Within RPBE//r2SCAN+rVV10, the reaction AlMe2(OiPr) → AlMe(OiPr)* + Me* (dissociative adsorption) on bare Mo(110) (1.12 nm² cell) (remark: not checked against measurements) is found to have a reaction energy (from the separated reactants to the product) of -1.13 eV and a reaction energy (from the separated reactants to the product, at the best site found) of -1.33 eV. the elementary step HCO* + * → CH* + O* on Rh(111) was studied in optB88-vdW//rev-vdW-DF2 (remark: not checked against measurements), where its reaction energy (each species adsorbed separately) equals -0.36 eV. The reaction O-SiH(NMe2)2* + H2O → O-SiH(NMe2)(OH)* + HNMe2 (co-reactant's ligand exchange; following O-H* + SiH(NMe2)3 → O-SiH(NMe2)2* + HNMe2; the grafted Si is bonded to one O of the surface) on amorphous SiO2 with an areal OH density of 4.1 groups/nm² (1.45 nm² surface cell) was studied in rev-vdW-DF2//r2SCAN+rVV10 (remark: not checked against measurements; one patch of a glass that a learned potential made; the by-product is still bonded), where its reaction energy (from the separated reactants to the adsorbed products, before desorption) equals -0.37 eV and its desorption energy of the gaseous product equals 0.14 eV. Within RPBE//r2SCAN+rVV10, the etch step F2(g) → F (on a further Si) + F (on the site's own Si), with the surface's Si-Si (the named bond) parted (the first reaction of F2 near the Si-Si back bond of (*O)(*Si)(*SiH)SiH; O inserted in one of its back bonds) on H-terminated Si(100)-(2×1) (one H per dimer atom) (1.18 nm² surface cell) (remark: not checked against measurements) is found to have a reaction energy (from the separated reactants to the product) of -5.47 eV. Within r2SCAN+rVV10//rev-vdW-DF2, the elementary step CH3C(CH)CHC(C)CH2* + * → CH3C(C)CHC(C)CH2* + H* on Ru(10-15) (remark: not checked against measurements) is found to have a reaction energy (each species adsorbed separately) of -1.08 eV. The reaction OH* + BuPO3H2 → O2P(OH)Bu* + H2O (BuPO3H2 = butylphosphonic acid) on a-Al2O3 slab with 7.2 surface OH per nm² (1.11 nm² supercell) was studied in HSE06-D3(BJ)//r2SCAN+rVV10 (remark: not checked against measurements; one patch of a glass that a learned potential made; the path is probably at a poor site; the slab has a lower form), where its reaction energy (from the separated reactants to the separated products, with the surface annealed) equals -1.30 eV. The reaction O-Hf(NMe2)3* + O → O-Hf(NMe2)2(NMeCH2)* + OH (hydrogen abstraction by a radical; following O-H* + Hf(NMe2)4 → O-Hf(NMe2)3* + HNMe2; the grafted Hf is bonded to two O of the surface) on monoclinic HfO2(-111) ALD starting surface with 2.3 terminal hydroxyls and 2.3 bridging hydroxyls (OH) per nm² (1.31 nm² surface cell) was studied in rev-vdW-DF2//r2SCAN+rVV10 (remark: not checked against measurements), where its reaction energy (from the separated reactants to the separated products) equals -0.84 eV and its reaction energy (from the separated reactants to the separated products, at the best site found) equals -0.95 eV. Within HSE06-D3(BJ)//r2SCAN+rVV10, the reaction NH2* + Hacac → acac* + NH3 (Hacac = acetylacetone (enol)) on amorphous Si3N4, surface groups: 4.3 NH2/nm² + 4.3 NH/nm² (1.16 nm² supercell) (remark: not checked against measurements; its edge-sharing tetrahedra may be unusually reactive; one patch of a glass that a learned potential made; the slab has a lower form) is found to have a reaction energy (from the separated reactants to the separated products) of -0.50 eV. Within rev-vdW-DF2//r2SCAN+rVV10, the reaction C (adatom) + Si (top layer) → C (top layer) + Si (adatom) (an adatom's exchange into the top layer) on clean, fully strained Si0.5Ge0.5(001)-2×1, lattice-matched in plane to Si (strain −2.0%) (2.36 nm² surface cell) (remark: not checked against measurements; one random arrangement of the alloy) is found to have a reaction energy of -0.39 eV. Within rev-vdW-DF2 on r2SCAN+rVV10 geometries, the reaction La-O + H2O → La-OH + H-O of one molecule with one La-O bond in vitreous LaAlO3 (at one 2.22 Å bond selected for low transition-state and product energies, attacked La coordinated by 6 O, leaving O by 3 La, La–O–La angles of 118° and 127° to the breaking bond) (remark: the same calculation in r2SCAN+rVV10 missed its lab check on reaction energies; a learned potential made the glass; other bonds change too; the search is unsure in glasses with a metal; the molecule falls apart with no barrier; the attacked bond doesn't fully break) is found to have a reaction energy (from the free gas and the empty glass, negative if favourable) of -1.50 eV. the reaction Ir(CH3C(O)CHC(CH2)O)* → Ir* + CH3C(O)CHC(CH2)O* on Si-terminated IrSi(011) (axes b < a < c) was studied in RPBE//rev-vdW-DF2 (remark: this method puts whole depositions too far uphill), where its reaction energy (each species adsorbed separately) equals 0.21 eV. The reaction SiH2* → SiH* + H* (decomposition of an adsorbed fragment; the group's H moves to a surface Si atom that is two bonds from its site) bridging the two atoms of one dimer (Si and Ge) on otherwise clean Si(001)-2×1 (2.36 nm² cell) was studied in rev-vdW-DF2//r2SCAN+rVV10 (remark: not checked against measurements; the path was followed in a higher electronic state), where its reaction energy equals 0.10 eV. Within optB88-vdW//rev-vdW-DF2, the breakdown of surface-bound Al(CH3CH(CH3)O)(CH3)2 into Al(CH3)2 and CH3CH(CH3)O adsorbates on the aluminum-terminated (110) face of γ-phase TiAl (remark: this method puts whole depositions too far uphill) is found to have a reaction energy (each species adsorbed separately) of 0.50 eV. The reaction O-H* + Ru(EtCp)2 → O-Ru(EtCp)* + EtCpH (Ru(EtCp)2 = bis(ethylcyclopentadienyl)ruthenium) at a full inhibitor layer of trimethoxy(propyl)silane (bound by Si(nPr)(OMe)3 + H* → SiC5H13O2* + CH4O; 2.0 per nm²), less one molecule per cell, on amorphous WO3 with 4.1 OH per nm² (a model of tungsten's native oxide) (1.46 nm² cell) was studied in r2SCAN+rVV10 (remark: not checked against measurements; one patch of a glass that a learned potential made), where its reaction energy (from the separated reactants to the adsorbed products) equals -0.03 eV and its reaction energy (from the separated reactants to the separated products) equals 0.98 eV. *CH2C(O)CHC(CH2)O + *O → *CH2C(O)CHC(CH)O + *OH on Co(0001) was studied in RPBE//rev-vdW-DF2 (remark: not checked against measurements), where its reaction energy (each species adsorbed separately) equals 0.56 eV. Within r2SCAN+rVV10//rev-vdW-DF2, the decomposition of surface-bound CH2C(CH)CH2 to surface-bound CH2CCH2 and CH on silicon-terminated tetragonal WSi2(112) (remark: not checked against measurements; the surface itself rearranges) is found to have a reaction energy (each species adsorbed separately) of 0.16 eV. Within RPBE//rev-vdW-DF2, the reaction Ir(CH3C(O)CHC(CH2)O)(acac)2* → Ir(acac)2* + CH3C(O)CHC(CH2)O* on Al/Ir-terminated IrAl(110) (acac: acetylacetonate) (remark: this method puts whole depositions too far uphill) is found to have a reaction energy (each species adsorbed separately) of -1.51 eV. Within r2SCAN+rVV10, the reaction N-H* + RuO4 → N-RuO3(OH)* on TiN(111), with a full layer of NH in the places of the next N (0.93 nm² cell) (remark: not checked against measurements; a structure isn't fully relaxed; other bonds change too) is found to have a reaction energy (from the separated reactants to the adsorbed products, with the surface annealed) of -3.16 eV. The reaction Si-Si + H2O → Si-OH + H-Si of one molecule with one Si-Si bond in SiN:H (Si-rich, amorphous, H content 13 at.%, model Si52N56H16) (one bond selected for low TS energy, r = 2.26 Å, CN(attacked Si) = 3 N + 1 Si, CN(leaving Si) = 3 N + 1 Si, angles to the bond at the leaving atom 96°, 109° and 122°) was studied in PBE0-D3(BJ) on r2SCAN+rVV10 geometries (remark: the same calculation in r2SCAN+rVV10 missed its lab check on reaction energies; the glass is a bond-switching model), where its reaction energy (from the free gas and the empty glass, negative if favourable) equals -1.18 eV. the decomposition of adsorbed SiH2I to adsorbed SiHI and adsorbed H on silicon-terminated TiSi(210) (indexed with b < c < a) was studied in optB88-vdW//rev-vdW-DF2 (remark: not checked against measurements), where its reaction energy (each species adsorbed separately) equals 0.11 eV. Within r2SCAN+rVV10//rev-vdW-DF2, the reaction HCHO* → CH2* + O* on Si-terminated hexagonal MoSi2(10-11) (remark: not checked against measurements) is found to have a reaction energy (each species adsorbed separately) of -1.15 eV. the reaction AlH(N(CH3)2)2* → AlH(N(CH3)2)* + N(CH3)2* on Al-terminated RuAl(100) was studied in r2SCAN+rVV10//rev-vdW-DF2 (remark: this method puts whole depositions too far uphill), where its reaction energy (each species adsorbed separately) equals 1.21 eV. Within optB88-vdW//r2SCAN+rVV10, the reaction Ru(tmm)(CO)3 → Ru(tmm)(CO)3* (between the inhibitors; Ru(tmm)(CO)3 = tricarbonyl(trimethylenemethane)ruthenium) at a full inhibitor layer of ethanol (bound by EtOH → C2H5O* + ½ H2; 6.7 per nm²), less one molecule per cell, on W(110) (clean surface) (1.48 nm² supercell) (remark: not checked against measurements; the inhibitors move aside, over an unknown barrier; the reference layer relaxed to a lower form) is found to have a reaction energy (from the separated reactants to the adsorbed products) of -1.45 eV. Within optB88-vdW//rev-vdW-DF2, the reaction RuF5* + SiH3* → RuF4* + SiH3F* on Ru/Si-terminated CsCl-type RuSi(110) (remark: this method puts whole depositions too far uphill) is found to have a reaction energy (each species adsorbed separately) of -1.22 eV.